Crystal; Symmetry; System; Method; Result
GeV3OS4; Amm2; -; r²SCAN+rVV10; formation energy from the elements -1.11 eV atom⁻¹
Fe9Si; I41/a; (112) surface; r2SCAN; surface energy per unit area 2.55 J/m^2
Fe23O33; C2/m; -; r²SCAN+U; "maximum magnetic moment on an individual atom 3.96 μB; volume magnetization μ0M 0.00 T; energy by which FM order is favored over the best competing order -230 meV per magnetic atom"
ScSn2SbS6; Pc; -; HSE06+D3; average volume per atom 22.2 Å^3/atom
Fe3InRh2O9; R-3c; -; r²SCAN+U; "maximum magnetic moment on an individual atom 3.76 μB; volume magnetization μ0M 0.00 T; energy by which FM order is favored over the best competing order -231 meV per magnetic atom"
Pd3InSi4; C2/m; -; r2SCAN; formation energy from the elements -0.32 eV atom⁻¹
AgCu2SbO4; P2/c; -; r²SCAN+rVV10; "density ρ 6.99 g/cc; ΔE vs. competing phases 121 meV atom⁻¹; cohesive energy of the solid 4.08 eV atom⁻¹"
Hg2GeBi4; P3m1; -; r²SCAN+rVV10; "density ρ 9.95 g/cc; ΔE vs. competing phases 42 meV atom⁻¹; cohesive energy of the solid 2.21 eV atom⁻¹; electronic density of states at the Fermi level N(EF) 0.18 per eV per atom"